First-principles data

transition-state theory on rev-vdW-DF2//r2SCAN+rVV10 gives bis(cyclopentadienyl)cobalt adsorbed on a full inhibitor layer of aniline (bound by aniline → C6H6N* + ½ H2; 5.4 per nm²) on bare Cu(111) (1.48 nm² cell, gas at 10 Pa) (remark: not checked against measurements; with estimated vibrations) a log10(equilibrium coverage) of the molecularly adsorbed species at 250 °C, as a fraction of sites and with reactions neglected of -7.4.